Computed values

compound; case; method; remark; result
atomic H adsorbed on bare GaSb(110); coverage 0.63 per nm²; r²SCAN+rVV10; "a self-trapped state could be lower; the gap nearly closes, so it's sensitive to the cell and method"; shortest H-Ga bond length between adsorbate and surface 1.56 Å
gas-phase reaction Si(CH3)3(NHSi(CH3)3) + Si(CH3)(OSiH3)3 → Si(CH3)4 + Si(CH3)3(NHSi(OSiH3)3); "second reactant: a molecular model of a methyl; surface modeled: a low-k organosilicate"; PBE0-D3(BJ)//ωB97X-D3(BJ); not checked against measurements; Δ‡H at 298 K (singlet PES, referenced to separated reactants) 225.0 kJ/mol